Calculated properties

Ge(100)-2×1 with each dimer capped by one OH and one H and all OH aligned along one side of the row, etch step (*Ge)2(*GeH)Ge(OH) + HF(g) + HF(g) → (*Ge)2(*GeH)GeF + HF(g) + H2O(g) (HF replacing OH, with a second HF as the proton's relay), at the Ge that starts bonded to O at 1.80, Ge at 2.44, Ge at 2.45 and Ge at 2.52 Å, whose 1.80 Å bond breaks, 1.28 nm² cell by HSE06-D3(BJ)//r²SCAN+rVV10 (remark: its k-points omit Γ, so the gap may be too wide) => calculated gap of the thin slab with its surface states (before the step) 1.77 eV, highest occupied level of the slab (before the step, relative to vacuum) -5.31 eV, lowest unoccupied level of the slab (before the step, relative to vacuum) -3.54 eV, calculated gap of the thin slab with its surface states (at the transition state) 1.71 eV, calculated gap of the thin slab with its surface states (after the step, with any gaseous product gone) 1.76 eV, highest occupied level of the slab (after the step, with any gaseous product gone, relative to vacuum) -5.56 eV
α-cristobalite SiO$_2$(101) with a single-silanol density of 4.9 nm⁻², reaction O-GaEt2* + NH2 → O-GaEt(CH2CH2)* + NH3 (hydrogen abstraction by a radical; following O-H* + GaEt3 → O-GaEt2* + C2H6; the grafted Ga is bonded to one O and one OH of the surface), 1.63 nm² cell by HSE06-D3(BJ)//r²SCAN+rVV10 => calculated gap of the thin slab with its surface states (before the step) 5.45 eV, highest occupied level of the slab (before the step, relative to vacuum) -6.72 eV, lowest unoccupied level of the slab (before the step, relative to vacuum) -1.28 eV, calculated gap of the thin slab with its surface states (at the transition state) 2.71 eV, calculated gap of the thin slab with its surface states (after the step, with any gaseous product gone) 3.02 eV, highest occupied level of the slab (after the step, with any gaseous product gone, relative to vacuum) -4.64 eV
bare α-Al2O3(0001), reaction SiH2Cl2 → SiH2Cl* + Cl* (dissociative adsorption), 1.37 nm² cell by HSE06-D3(BJ)//r²SCAN+rVV10 => calculated gap of the thin slab with its surface states (before the step) 6.16 eV, highest occupied level of the slab (before the step, relative to vacuum) -7.44 eV, lowest unoccupied level of the slab (before the step, relative to vacuum) -1.28 eV, calculated gap of the thin slab with its surface states (at the transition state) 5.84 eV, calculated gap of the thin slab with its surface states (with the products adsorbed) 6.02 eV
Si(111), with one H on each top Si atom, reaction Si-H* + Zr(NMe2)4 → Si-Zr(NMe2)3* + HNMe2 (ligand exchange on a hydrogen-ended surface), 1.15 nm² cell by HSE06-D3(BJ)//r²SCAN+rVV10 (remark: its k-points omit Γ, so the gap may be too wide) => calculated gap of the thin slab with its surface states (before the step) 1.85 eV, highest occupied level of the slab (before the step, relative to vacuum) -5.28 eV, lowest unoccupied level of the slab (before the step, relative to vacuum) -3.43 eV, calculated gap of the thin slab with its surface states (at the transition state) 1.84 eV, calculated gap of the thin slab with its surface states (after the step, with any gaseous product gone) 1.84 eV, highest occupied level of the slab (after the step, with any gaseous product gone, relative to vacuum) -4.25 eV
a-Si$_3$N$_4$ with 4.3 NH$_2$/nm² and 4.3 NH/nm², etch step (*N)2SiF2 + HF(g) + NH3(g) → (*N)SiF3 + *NH + NH3(g) (HF breaking the Si-N back bond, with NH3 as the proton's relay; once the site has reacted with 1 HF; the site also has a dative bond to *NH), at the Si that starts bonded to F at 1.64, F at 1.68, N at 1.86, N at 1.96 and N at 1.96 Å, whose 1.86 Å bond breaks, 1.16 nm² cell by HSE06-D3(BJ)//r²SCAN+rVV10 (remark: one patch of a glass that a learned potential made; one site of one small amorphous model; the surface is metastable, as it has a lower form) => calculated gap of the thin slab with its surface states (before the step) 4.63 eV, highest occupied level of the slab (before the step, relative to vacuum) -5.87 eV, lowest unoccupied level of the slab (before the step, relative to vacuum) -1.24 eV
bare (110)-oriented GaAs substrate, etch step (*AsCl)(*Cl)GaCl2 → the surface without it + GaCl3(g) (GaCl3 leaving; once the site has reacted with 3 Cl2), 1.35 nm² cell by r²SCAN+rVV10 (remark: its k-points omit Γ, so the gap may be too wide) => calculated gap of the thin slab with its surface states (before the step) 1.71 eV, calculated gap of the thin slab with its surface states (after the step, with any gaseous product gone) 1.73 eV
clean a-InGaZnO$_4$ surface, etch step (*Br)(*O)2ZnBr → the surface without it + ZnBr2(g) (ZnBr2 leaving; once the site has reacted with 2 HBr), at the Zn that starts bonded to O at 1.92, O at 2.03, Br at 2.33 and Br at 2.63 Å, whose 1.92 Å bond breaks, whose 2.03 Å bond breaks, 1.16 nm² cell by HSE06-D3(BJ)//r²SCAN+rVV10 (remark: one patch of a glass that a learned potential made) => calculated gap of the thin slab with its surface states (before the step) 2.82 eV, highest occupied level of the slab (before the step, relative to vacuum) -7.74 eV, lowest unoccupied level of the slab (before the step, relative to vacuum) -4.92 eV
fluorinated wurtzite ZnO(0001), with 5.6 bridging F per nm², etch step *ZnF2 + HCl(g) → *ZnF2-Cl + H (on 1 F), where Cl is shared with Zn (HCl splitting its H-Cl bond), 1.08 nm² cell by HSE06-D3(BJ)//r²SCAN+rVV10 (remark: the polar slab has an unscreened field) => calculated gap of the thin slab with its surface states (before the step) 2.91 eV, highest occupied level of the slab (before the step, relative to vacuum) -7.64 eV, lowest unoccupied level of the slab (before the step, relative to vacuum) -4.73 eV
amorphous Si2N2O with 1.7 NH2, 3.4 OH and 3.4 NH per nm², etch step (*N)(*O)2Si(NH2) + HF(g) + HF(g) → (*N)(*O)2SiF + HF(g) + NH3(g) (HF replacing NH2, with a second HF as the proton's relay), at the Si that starts bonded to O at 1.63, O at 1.64, N at 1.71 and N at 1.72 Å, whose 1.71 Å bond breaks, 1.18 nm² cell by HSE06-D3(BJ)//r²SCAN+rVV10 (remark: its edge-sharing tetrahedra may be unusually reactive; one patch of a glass that a learned potential made; one site of one small amorphous model; the surface is metastable, as it has a lower form) => calculated gap of the thin slab with its surface states (after the step, with any gaseous product gone) 5.27 eV, highest occupied level of the slab (after the step, with any gaseous product gone, relative to vacuum) -6.61 eV, lowest unoccupied level of the slab (after the step, with any gaseous product gone, relative to vacuum) -1.34 eV
Si$_{0.5}$Ge$_{0.5}$(100)-(2×1):Cl (one Cl per dimer atom), etch step (*Si)SiCl3 + *Ge-Cl → *Si-*Ge + SiCl4(g), where the two that stay were already bonded before the step (SiCl4 leaving, with a neighbour's Cl; once the site has reacted with 2 Cl2), at the Si that starts bonded to Cl at 2.05, Cl at 2.05, Cl at 2.06 and Si at 2.46 Å, whose 2.46 Å bond breaks, 1.22 nm² cell by HSE06-D3(BJ)//r²SCAN+rVV10 (remark: includes the strain of a crowded layer; its k-points omit Γ, so the gap may be too wide; one random arrangement of the alloy) => calculated gap of the thin slab with its surface states (before the step) 2.05 eV, highest occupied level of the slab (before the step, relative to vacuum) -6.64 eV, lowest unoccupied level of the slab (before the step, relative to vacuum) -4.60 eV
clean InP(001)-2×4 with mixed dimers, reaction InCl(g) → InCl* (adsorption of a growth species), 2.77 nm² cell by HSE06-D3(BJ)//r²SCAN+rVV10 (remark: its k-points omit Γ, so the gap may be too wide) => calculated gap of the thin slab with its surface states (before adsorption) 1.68 eV, highest occupied level of the slab (before adsorption, relative to vacuum) -4.76 eV, lowest unoccupied level of the slab (before adsorption, relative to vacuum) -3.08 eV, calculated gap of the thin slab with its surface states (with the molecule adsorbed) 1.51 eV, highest occupied level of the slab (with the molecule adsorbed, relative to vacuum) -4.88 eV, lowest unoccupied level of the slab (with the molecule adsorbed, relative to vacuum) -3.37 eV
hydroxylated monoclinic ZrO2(-111), with 4.5 bridging OH per nm², reaction O-H* + Zr(OMe)4 → O-Zr(OMe)3* + MeOH (first ligand exchange), 1.33 nm² cell by HSE06-D3(BJ)//r²SCAN+rVV10 => calculated gap of the thin slab with its surface states (before the step) 5.54 eV, highest occupied level of the slab (before the step, relative to vacuum) -7.23 eV, lowest unoccupied level of the slab (before the step, relative to vacuum) -1.68 eV, calculated gap of the thin slab with its surface states (at the transition state) 5.53 eV, calculated gap of the thin slab with its surface states (after the step, with any gaseous product gone) 5.54 eV, highest occupied level of the slab (after the step, with any gaseous product gone, relative to vacuum) -6.83 eV
bare bixbyite In2O3(111), etch step ClF3(g) → ClF2 (on 1 In and 1 O) + F (on 2 In) (ClF3 breaking its Cl-F bond), 1.78 nm² cell by HSE06-D3(BJ)//r²SCAN+rVV10 => calculated gap of the thin slab with its surface states (before the step) 2.35 eV, highest occupied level of the slab (before the step, relative to vacuum) -7.22 eV, lowest unoccupied level of the slab (before the step, relative to vacuum) -4.87 eV, calculated gap of the thin slab with its surface states (at the transition state) 2.38 eV, calculated gap of the thin slab with its surface states (with the products adsorbed) 2.37 eV
4H-SiC(000$\bar{1}$) slab whose top-layer C atoms are each capped with a single H, etch step (*Si)CH3 + *Si-H → *Si-*Si + CH4(g) (CH4 leaving, with a neighbour's H; once the site has reacted with 2 H2), 0.98 nm² cell by HSE06-D3(BJ)//r²SCAN+rVV10 (remark: on the hexagonally stacked one of this polytype's two terraces) => calculated gap of the thin slab with its surface states (before the step) 3.47 eV, highest occupied level of the slab (before the step, relative to vacuum) -4.69 eV, lowest unoccupied level of the slab (before the step, relative to vacuum) -1.22 eV, calculated gap of the thin slab with its surface states (at the transition state) 2.41 eV
hydroxylated β-Ga$_2$O$_3$ (010) with 5.8 on-top OH/nm² and 5.8 bridging OH/nm², reaction O-H* + SiH3(NiPr2) → O-SiH3* + HNiPr2 (first ligand exchange), 1.37 nm² cell by HSE06-D3(BJ)//r²SCAN+rVV10 (remark: other bonds change too) => calculated gap of the thin slab with its surface states (after the step, with any gaseous product gone) 4.60 eV, highest occupied level of the slab (after the step, with any gaseous product gone, relative to vacuum) -7.82 eV, lowest unoccupied level of the slab (after the step, with any gaseous product gone, relative to vacuum) -3.22 eV
clean AlN(11-20), neutral Sb atom on N's site, 1.07 nm² cell by HSE06-D3(BJ)//r²SCAN+rVV10 (remark: includes a rearrangement of the surface; its k-points omit Γ, so the gap may be too wide) => calculated gap of the thin slab with its surface states (with Sb in the fifth atomic layer) 3.23 eV, highest occupied level of the slab (with Sb in the fifth atomic layer, relative to vacuum) -5.06 eV, lowest unoccupied level of the slab (with Sb in the fifth atomic layer, relative to vacuum) -1.84 eV
bare (111)-oriented Cu$_2$O substrate, etch step Br2(g) → 2 Br (each on 1 Cu), with the surface's Cu-Cu formed, and Cu-Cu and Cu-Cu parted (Br2 breaking its Br-Br bond), 1.24 nm² cell by HSE06-D3(BJ)//r²SCAN+rVV10 (remark: the surface is metastable, as it has a lower form) => calculated gap of the thin slab with its surface states (before the step) 2.05 eV, highest occupied level of the slab (before the step, relative to vacuum) -5.84 eV, lowest unoccupied level of the slab (before the step, relative to vacuum) -3.79 eV
otherwise clean AlN(10-10), reaction C2H5* + H* → C2H6(g) (recombinative desorption) at two top atoms that face each other across a trough (Al-C2H5 and N-H), 1.23 nm² cell by r²SCAN+rVV10 (remark: its k-points omit Γ, so the gap may be too wide; the saddle covers only part of the step) => calculated gap of the thin slab with its surface states (at the transition state) 3.02 eV
hydroxylated monoclinic HfO2(001), with 7.6 bridging OH per nm², reaction O-H* + O-SiCl3* → (O)2SiCl2* + HCl (later ligand exchange; following O-H* + SiCl4 → O-SiCl3* + HCl; the grafted Si is bonded to two O and one OH of the surface), 1.06 nm² cell by HSE06-D3(BJ)//r²SCAN+rVV10 => calculated gap of the thin slab with its surface states (before the step) 5.00 eV, highest occupied level of the slab (before the step, relative to vacuum) -8.03 eV, lowest unoccupied level of the slab (before the step, relative to vacuum) -3.03 eV, calculated gap of the thin slab with its surface states (after the step, with any gaseous product gone) 5.59 eV, highest occupied level of the slab (after the step, with any gaseous product gone, relative to vacuum) -8.12 eV, lowest unoccupied level of the slab (after the step, with any gaseous product gone, relative to vacuum) -2.53 eV
clean bixbyite Y$_2$O$_3$(111) surface, etch step (*Cl)2(*O)2(*OH)3YCl → the surface without it + YCl3(g) (YCl3 leaving; once the site has reacted with 3 HCl), 1.94 nm² cell by HSE06-D3(BJ)//r²SCAN+rVV10 => calculated gap of the thin slab with its surface states (before the step) 4.14 eV, highest occupied level of the slab (before the step, relative to vacuum) -7.03 eV, lowest unoccupied level of the slab (before the step, relative to vacuum) -2.89 eV, calculated gap of the thin slab with its surface states (after the step, with any gaseous product gone) 4.34 eV, highest occupied level of the slab (after the step, with any gaseous product gone, relative to vacuum) -6.22 eV, lowest unoccupied level of the slab (after the step, with any gaseous product gone, relative to vacuum) -1.88 eV